methylated amorphous SiO2 (a model of SiOCH), with 2.8 Si-CH3 and 1.4 OH per nm², pentakis(dimethylamido)tantalum adsorbed on a full inhibitor layer of acetic acid (bound by AcOH + OH* → C2H3O2* + H2O; 0.7 per nm²), 1.45 nm² cell by rev-vdW-DF2//r2SCAN+rVV10 (remark: not checked against measurements; one patch of a glass that a learned potential made; the slab may have a lower form) → molecular ΔE_ads (negative for binding) -0.57 eV
amorphous Si3N4 with 4.3 NH2 and 4.3 NH per nm², MoO2Br2 adsorbed, 1.16 nm² cell by r2SCAN+rVV10 (remark: not checked against measurements; one patch of a glass that a learned potential made; the slab has a lower form) → molecular ΔE_ads (negative for binding) -1.52 eV
bare W(110) slab, (cyclopentadienyl)tris(dimethylamido)hafnium adsorbed on a full inhibitor layer of trimethoxy(phenyl)silane (bound by SiPh(OMe)3 → SiC9H13O3* + ½ H2; 1.3 per nm²), 1.48 nm² supercell by rev-vdW-DF2//r2SCAN+rVV10 (remark: not checked against measurements) → molecular ΔE_ads (negative for binding) -1.03 eV
bare Cu(111) slab, tetrakis(dimethylamido)hafnium adsorbed on a full inhibitor layer of HCOOH (bound by HCOOH → CHO2* + ½ H2; 6.7 per nm²), less one molecule per cell,, 1.48 nm² supercell by optB88-vdW//r2SCAN+rVV10 (remark: not checked against measurements; the inhibitors move aside, over an unknown barrier) → molecular ΔE_ads (negative for binding) -1.78 eV
amorphous Al2O3 with 7.2 OH per nm², isopropoxodimethylaluminium adsorbed on a full inhibitor layer of acetic acid (bound by AcOH + OH* → C2H3O2* + H2O; 5.4 per nm²), 1.11 nm² cell by HSE06-D3(BJ)//r2SCAN+rVV10 (remark: not checked against measurements; one patch of a glass that a learned potential made; the reference layer relaxed to a lower form; the slab has a lower form) → molecular ΔE_ads (negative for binding) -1.45 eV
bare Ru(0001) slab, H2O adsorbed on a full inhibitor layer of ethanethiol (bound by EtSH → C2H5S* + ½ H2; 6.3 per nm²), 1.57 nm² supercell by RPBE//r2SCAN+rVV10 (remark: r2SCAN+rVV10 missed its lab check on layers' densities and losses) → molecular ΔE_ads (negative for binding) 0.55 eV
clean (100) surface of TiN, tricarbonyl(trimethylenemethane)ruthenium adsorbed on a full inhibitor layer of pivalic acid (bound by tBuCOOH → C5H9O2* + ½ H2; 3.9 per nm²), less one molecule per cell,, 1.78 nm² supercell by r2SCAN+rVV10 (remark: not checked against measurements) → molecular ΔE_ads (negative for binding) -0.45 eV
non-crystalline HfO2 with 6.7 surface OH groups per square nanometer, dimethylbis(methylcyclopentadienyl)hafnium adsorbed on a full inhibitor layer of bis(dimethylamino)dimethylsilane (bound by SiMe2(NMe2)2 + H* → SiC4H12N* + C2H7N; 1.7 per nm²), less one molecule per cell,, 1.19 nm² supercell by rev-vdW-DF2//r2SCAN+rVV10 (remark: not checked against measurements; one patch of a glass that a learned potential made) → molecular ΔE_ads (negative for binding) -1.15 eV
bare Mo(110), tetrakis(tert-butoxo)hafnium adsorbed, 1.54 nm² cell by rev-vdW-DF2//r2SCAN+rVV10 (remark: this method missed its lab check on desorption) → molecular ΔE_ads (negative for binding) -2.60 eV